C₇H₉NO₂S (space group P1, no. 1), +1.5% (100) biaxial strain
functional: r2SCAN+D3(BJ)
longest distance from C to its first shell of neighbours: 1.498 Å
strain normal to the (100) plane: -1.418 %

ordered Hf₀.₅Zr₀.₂₅Ti₀.₂₅O₂ (space group P4̄2m, no. 111)
functional: PBEsol
volume: 10.6 Å³/atom

ordered CsTa₀.₂₅Nb₀.₇₅N₂ (space group P4̄, no. 81)
functional: r2SCAN
onset of strong absorption (10 per μm): 2.473 eV
reflectance at 589 nm: 25.48 %
refractive index at 589 nm: 3.038
extinction coefficient at 589 nm: 0.010
refractive index at 193 nm: 2.075
extinction coefficient at 193 nm: 1.101

titanium tritelluride (space group P4/mmm, no. 123), +2% biaxial strain parallel to (110), zero out-of-plane strain
functional: PBEsol+DMFT
largest lasting moment of a d shell in the paramagnet: 1.947 μB
largest instantaneous moment of a d shell: 2.201 μB
mass enhancement of the quasiparticles: 5.171